Computed values

DD-r2SCAN + one-dimensional multiphonon theory with HSE06 coupling gives Cr replacing Sn in rutile tin(IV) oxide (space group P42/mnm) (net spin 2 μB at charge 0 and 3 μB at charge -1) (remark: from an extrapolated curve; other routes probably dominate; such values missed their lab check badly, and real capture can be far faster) a direct multiphonon capture cross-section at 300 K (hole capture at charge -1) of 6.5e-16 cm². HSE06 + one-dimensional multiphonon theory gives P replacing Si adjacent to a C vacancy in 4H-carborundum (on the quasi-cubic site of C and the quasi-cubic site of Si, net spin 0 μB at charge +1 and 1 μB at charge 0, in a metastable form at charge +1) (remark: the carrier changes its orbital on the way; from an extrapolated curve; other routes probably dominate; such values missed their lab check badly, and real capture can be far faster) a direct multiphonon capture cross-section at 300 K (electron capture at charge +1) of 4.7e-17 cm², a direct multiphonon capture cross-section at 150 K (electron capture at charge +1) of 5.4e-17 cm², a direct multiphonon capture cross-section at 450 K (electron capture at charge +1) of 5.2e-17 cm², a direct multiphonon capture coefficient at 300 K (electron capture at charge +1) of 9.2e-10 cm³/s and an activation energy of the capture cross-section near 300 K (electron capture at charge +1) of 0.00 eV. HSE06 + one-dimensional multiphonon theory gives Ru on In's site in bixbyite In2O3 (space group Ia-3) (on the In site with 6 O neighbours at a mean 2.18 Å, net spin 2 μB at charge +1 and 1 μB at charge 0) (remark: the carrier changes its orbital on the way; a real capture probably passes through an excited state; the host also self-traps holes; from an extrapolated curve; other routes probably dominate; such values missed their lab check badly, and real capture can be far faster) a direct multiphonon capture cross-section at 300 K (hole capture at charge 0) of 8.9e-24 cm², a direct multiphonon capture cross-section at 450 K (hole capture at charge 0) of 1.4e-22 cm², a direct multiphonon capture coefficient at 300 K (hole capture at charge 0) of 4.7e-17 cm³/s and an activation energy of the capture cross-section near 300 K (hole capture at charge 0) of 0.15 eV. r2SCAN + one-dimensional multiphonon theory with HSE06 coupling gives vanadium replacing Zr in monoclinic zirconium oxide (net spin 1 μB at charge 0 and 2 μB at charge -1) (remark: such values missed their lab check badly, and real capture can be far faster) a direct multiphonon capture cross-section at 300 K (electron capture at charge 0) of 1.2e-16 cm². DD-r2SCAN + one-dimensional multiphonon theory with HSE06 coupling gives Sc replacing Hf in o-hafnium dioxide (space group Pca21) (net spin 1 μB at charge 0 and 0 μB at charge -1) (remark: the same atoms are lower as another defect; from an extrapolated curve; near or past the s-wave limit, so it only shows fast capture; such values missed their lab check badly, and real capture can be far faster) a direct multiphonon capture cross-section at 300 K (hole capture at charge -1) of 4.5e-13 cm². DD-r2SCAN + one-dimensional multiphonon theory with HSE06 coupling predicts that a Mg vacancy in magnesium monoxide (net spin 2 μB at charge 0 and 1 μB at charge -1) (remark: from an extrapolated curve; near or past the s-wave limit, so it only shows fast capture; such values missed their lab check badly, and real capture can be far faster) has a direct multiphonon capture cross-section at 300 K (hole capture at charge -1) of 1.9e-13 cm². HSE06 + one-dimensional multiphonon theory gives C replacing Si adjacent to Ge replacing Si in α-quartz silicon(IV) oxide (space group P3221) (net spin 0 μB at charge 0 and 1 μB at charge -1) (remark: one charge is never the lowest (negative U); one vibration describes it poorly; from an extrapolated curve; such values missed their lab check badly, and real capture can be far faster) a direct multiphonon capture cross-section at 300 K (electron capture at charge 0) of 4.1e-17 cm², a direct multiphonon capture cross-section at 150 K (electron capture at charge 0) of 3.6e-19 cm², a direct multiphonon capture cross-section at 450 K (electron capture at charge 0) of 3e-16 cm², a direct multiphonon capture coefficient at 300 K (electron capture at charge 0) of 6.8e-10 cm³/s and an activation energy of the capture cross-section near 300 K (electron capture at charge 0) of 0.15 eV. HISS + one-dimensional multiphonon theory with HSE06 coupling gives Ca replacing Ga adjacent to a Ga vacancy in gallium mononitride (net spin 0 μB at charge 0 and 1 μB at charge -1) (remark: a lower electronic state was found; from an extrapolated curve; other routes probably dominate; such values missed their lab check badly, and real capture can be far faster) a direct multiphonon capture cross-section at 300 K (hole capture at charge -1) of 5.8e-17 cm². HSE06 + one-dimensional multiphonon theory gives a substitutional C dopant adjacent to a substitutional Sb dopant in elemental silicon (net spin 0 μB at charge +1 and 1 μB at charge 0) (remark: the pair isn't bound at some charges; from an extrapolated curve; such values missed their lab check badly, and real capture can be far faster) a direct multiphonon capture cross-section at 300 K (hole capture at charge 0) of 8.3e-17 cm², a direct multiphonon capture cross-section at 150 K (hole capture at charge 0) of 1.4e-17 cm², a direct multiphonon capture cross-section at 450 K (hole capture at charge 0) of 1.7e-16 cm², a direct multiphonon capture coefficient at 300 K (hole capture at charge 0) of 1.3e-09 cm³/s and an activation energy of the capture cross-section near 300 K (hole capture at charge 0) of 0.06 eV. HSE06 + one-dimensional multiphonon theory gives Re replacing Ti in rutile titanium(IV) oxide (space group P42/mnm) (net spin 0 μB at charge +3 and 1 μB at charge +2) (remark: depends on the cell's size; from an extrapolated curve; other routes probably dominate; such values missed their lab check badly, and real capture can be far faster) a direct multiphonon capture cross-section at 300 K (electron capture at charge +3) of 1.2e-16 cm², a direct multiphonon capture cross-section at 150 K (electron capture at charge +3) of 1.5e-16 cm², a direct multiphonon capture cross-section at 450 K (electron capture at charge +3) of 1.2e-16 cm², a direct multiphonon capture coefficient at 300 K (electron capture at charge +3) of 1.5e-09 cm³/s and an activation energy of the capture cross-section near 300 K (electron capture at charge +3) of 0.00 eV. HISS + one-dimensional multiphonon theory with HSE06 coupling gives Ru replacing Zn in zinc monoxide (net spin 5 μB at charge +1 and 4 μB at charge 0) (remark: other routes probably dominate; depends on where the coupling is taken; such values missed their lab check badly, and real capture can be far faster) a direct multiphonon capture cross-section at 300 K (electron capture at charge +1) of 9.5e-16 cm².